Calculated properties

* m-HfO2, substitutional C impurity at the O site paired with a substitutional La impurity at the Hf site, O sublattice position coordinated by 4 Hf atoms, mean separation 2.20 Å, total spin magnetization 1 μB (charge state 0), 0 μB (charge state -1): r2SCAN mass-weighted atomic displacement between the relaxed 0 and -1 charge states 2.79 amu^½ Å, maximum atomic displacement between charge states 0 and -1 0.14 Å
* GaN, substitutional As impurity at the N site paired with a N interstitial, spin magnetic moments of 1 and 0 μB in charge states +2 and +1, respectively: HISS (remark: it has rearranged away from the named sites; one charge is never the lowest (negative U); the pair isn't bound at some charges) mass-weighted atomic displacement between the relaxed +2 and +1 charge states 1.95 amu^½ Å, maximum atomic displacement between charge states +2 and +1 0.13 Å
* HfZrO4 [Pc], C on O's site next to interstitial H, on the O site with 1 Hf + 2 Zr neighbours at a mean 2.11 Å, net spin 0 μB at charge +3 and 1 μB at charge +2, in a metastable form at charge +2: HISS (remark: it has rearranged away from the named sites; one charge is never the lowest (negative U)) mass-weighted atomic displacement between the relaxed +3 and +2 charge states 4.12 amu^½ Å, maximum atomic displacement between charge states +3 and +2 0.45 Å
* 4H-SiC, C-on-Si antisite defect paired with a substitutional P impurity at the Si site, both defects at cubic (k) sites of the Si sublattice, net magnetic moment 1 μB when the charge is 0 and 0 μB when it is -1: HISS (remark: one charge is never the lowest (negative U)) mass-weighted atomic displacement between the relaxed 0 and -1 charge states 1.27 amu^½ Å, maximum atomic displacement between charge states 0 and -1 0.29 Å
* α-Al2O3, substitutional Sn impurity at the Al site, spin magnetic moments of 1 and 0 μB in charge states 0 and -1, respectively: r2SCAN (remark: one charge is never the lowest (negative U)) mass-weighted atomic displacement between the relaxed 0 and -1 charge states 2.33 amu^½ Å, maximum atomic displacement between charge states 0 and -1 0.17 Å
* beta-Si3N4 [No. 176], missing N atom paired with the H interstitial, N sublattice position coordinated by 3 Si atoms, mean separation 1.73 Å, total spin magnetization 0 μB (charge state +2), 1 μB (charge state +1): DD-r²SCAN (remark: one charge is never the lowest (negative U)) mass-weighted atomic displacement between the relaxed +2 and +1 charge states 3.32 amu^½ Å, maximum atomic displacement between charge states +2 and +1 0.52 Å
* AlN, substitutional B impurity at the Al site paired with a missing N atom, spin magnetic moments of 1 and 0 μB in charge states 0 and -1, respectively: HSE06 mass-weighted atomic displacement between the relaxed 0 and -1 charge states 4.62 amu^½ Å, maximum atomic displacement between charge states 0 and -1 0.96 Å
* hexagonal BN, substitutional Be impurity at the B site, spin magnetic moments of 1 and 0 μB in charge states 0 and -1, respectively: DD-r²SCAN mass-weighted atomic displacement between the relaxed 0 and -1 charge states 0.43 amu^½ Å, maximum atomic displacement between charge states 0 and -1 0.06 Å
* ZnO, substitutional C impurity at the O site, overall spin moment 0 μB when the defect charge is +6, 1 μB when it is +5, metastable arrangement when it is +6: HISS (remark: one charge is never the lowest (negative U); an unsure charge correction) mass-weighted atomic displacement between the relaxed +6 and +5 charge states 10.70 amu^½ Å, maximum atomic displacement between charge states +6 and +5 0.88 Å
* diamond (C), Nb substitutional, spin magnetic moments of 1 and 2 μB in charge states 0 and -1, respectively: DD-r²SCAN mass-weighted atomic displacement between the relaxed 0 and -1 charge states 0.28 amu^½ Å, maximum atomic displacement between charge states 0 and -1 0.02 Å
* anatase TiO2 [I41/amd], Mg on Ti's site, net spin 2 μB at charge +2 and 1 μB at charge +1: r2SCAN (remark: the same atoms are lower as another defect; one charge would lose its carrier to a band) mass-weighted atomic displacement between the relaxed +2 and +1 charge states 1.88 amu^½ Å, maximum atomic displacement between charge states +2 and +1 0.13 Å
* Si, Au substitutional paired with a N substitutional, spin magnetic moments of 2 and 1 μB in charge states 0 and -1, respectively: HISS (remark: the spin is unsure) mass-weighted atomic displacement between the relaxed 0 and -1 charge states 2.45 amu^½ Å, maximum atomic displacement between charge states 0 and -1 0.13 Å
* GaAs, substitutional B impurity at the Ga site paired with a missing As atom, overall spin moment 0 μB when the defect charge is +1, 1 μB when it is 0, metastable arrangement when it is 0: HSE06 mass-weighted atomic displacement between the relaxed +1 and 0 charge states 1.57 amu^½ Å, maximum atomic displacement between charge states +1 and 0 0.18 Å
* C-for-Si substitution in the near-interface region of the SiO2/4H-SiC(11-20) stack, 2.1 Å from interface 2 in a-SiO2, coordinated by 4 O: HSE06 (remark: one site in one model; not converged with the cell's size; this method missed its lab check; includes rebonding) ΔQ between the relaxed geometries of charge states +2 and +1 4.8 amu^½ Å